First-principles data

loss of one H atom from adsorbed CH3N(C)CH2CH to the Al/Co-terminated CoAl(110) surface, leaving CH3N(C)CH2C* and H* by harmonic transition-state theory on r²SCAN+rVV10//rev-vdW-DF2 (remark: the same calculation in rev-vdW-DF2 missed its lab check on barriers; the energy of spin polarization is rev-vdW-DF2's; the program warned about an electronic state; the slab's lower magnetic state isn't used) => log10 of the forward rate constant in s⁻¹ (200 °C) 12.5, log10 of the forward rate constant in s⁻¹ (300 °C) 12.6, log10 of the forward rate constant in s⁻¹ (400 °C) 12.7, log10 of the backward rate constant in s⁻¹ (300 °C, per site at unit coverages) 5.9